Calculated properties

DFT (r2SCAN) predicts that CdAl2O4 (P21/m) (+2% biaxial strain in the (001) plane) has a calculated direct band gap of 3.272 eV.
hybrid DFT (HSE06) gives Ga<sub>3</sub>Al<sub>5</sub>P<sub>7</sub>As (R3m) a calculated direct band gap of 2.650 eV.